Computed values

La6Cu5Al in Cmmm, no. 65 was studied in r²SCAN, where its mean Bader basin volume (La) equals 24.4 Å³, its mean Bader basin volume (Cu) equals 24.6 Å³ and its mean Bader basin volume (Al) equals 27.2 Å³.
Y8PTe4S3 in R-3m, no. 166 was studied in r2SCAN+rVV10, where its mean Bader basin volume (Y) equals 16.2 Å³, its mean Bader basin volume (P) equals 30.8 Å³, its mean Bader basin volume (Te) equals 38.9 Å³ and its mean Bader basin volume (S) equals 27.9 Å³.
CaMgPd2Ga2 in P-3m1, no. 164 was studied in r²SCAN, where its mean Bader basin volume (Ca) equals 14.7 Å³, its mean Bader basin volume (Mg) equals 5.8 Å³, its mean Bader basin volume (Pd) equals 26.2 Å³ and its mean Bader basin volume (Ga) equals 20.7 Å³.
BaYPd2 in P4/mmm, no. 123 was studied in r²SCAN, where its mean Bader basin volume (Ba) equals 26.7 Å³, its mean Bader basin volume (Y) equals 15.4 Å³ and its mean Bader basin volume (Pd) equals 28.8 Å³.
Within r2SCAN+U, Mg14MnCrO16 in Pmmm, no. 47 is found to have a mean Bader basin volume (Mg) of 4.5 Å³, a mean Bader basin volume (Mn) of 9.0 Å³, a mean Bader basin volume (Cr) of 9.2 Å³ and a mean Bader basin volume (O) of 14.0 Å³.
Within r²SCAN, MnCu3Au12 in P4/mmm, no. 123 is found to have a mean Bader basin volume (Mn) of 11.0 Å³, a mean Bader basin volume (Cu) of 11.5 Å³ and a mean Bader basin volume (Au) of 18.0 Å³.
C5H7ClN2O3S in P2_1/c, no. 14 was studied in r2SCAN+rVV10, where its mean Bader basin volume (C) equals 10.2 Å³, its mean Bader basin volume (H) equals 4.0 Å³, its mean Bader basin volume (O) equals 17.6 Å³, its mean Bader basin volume (N) equals 15.9 Å³, its mean Bader basin volume (S) equals 5.0 Å³ and its mean Bader basin volume (Cl) equals 29.6 Å³.
Within r²SCAN, Ag7Au3Sn in P3m1, no. 156 is found to have a mean Bader basin volume (Ag) of 17.8 Å³, a mean Bader basin volume (Au) of 21.4 Å³ and a mean Bader basin volume (Sn) of 18.3 Å³.
Ta2Ni3Si in R-3m was studied in r²SCAN, where its mean Bader basin volume (Ta) equals 14.2 Å³, its mean Bader basin volume (Ni) equals 12.0 Å³ and its mean Bader basin volume (Si) equals 12.7 Å³.
Mg3TiPt4 in P4/mmm, no. 123 was studied in r²SCAN, where its mean Bader basin volume (Mg) equals 5.2 Å³, its mean Bader basin volume (Ti) equals 9.4 Å³ and its mean Bader basin volume (Pt) equals 24.8 Å³.
Within r²SCAN, V2Pd8Ga in C2/m, no. 12 is found to have a mean Bader basin volume (V) of 10.2 Å³, a mean Bader basin volume (Pd) of 16.1 Å³ and a mean Bader basin volume (Ga) of 12.2 Å³.
Ni8Ga2Sb in C2/m, no. 12 was studied in r²SCAN, where its mean Bader basin volume (Ni) equals 11.3 Å³, its mean Bader basin volume (Ga) equals 11.4 Å³ and its mean Bader basin volume (Sb) equals 16.2 Å³.
WS8Cl6 in P-1, no. 2 was studied in r2SCAN+rVV10, where its mean Bader basin volume (W) equals 10.8 Å³, its mean Bader basin volume (S) equals 24.3 Å³ and its mean Bader basin volume (Cl) equals 28.5 Å³.
Ba2Al2Sn5 in P4/mmm was studied in r²SCAN, where its mean Bader basin volume (Ba) equals 27.1 Å³, its mean Bader basin volume (Al) equals 20.5 Å³ and its mean Bader basin volume (Sn) equals 33.0 Å³.
Within r²SCAN, BaIrGa3 in P-1, no. 2 is found to have a mean Bader basin volume (Ba) of 29.8 Å³, a mean Bader basin volume (Ir) of 28.2 Å³ and a mean Bader basin volume (Ga) of 20.9 Å³.
C32H32N6O2 in P-1, no. 2 was studied in r2SCAN+rVV10, where its mean Bader basin volume (C) equals 10.0 Å³, its mean Bader basin volume (H) equals 6.6 Å³, its mean Bader basin volume (O) equals 16.4 Å³ and its mean Bader basin volume (N) equals 13.8 Å³.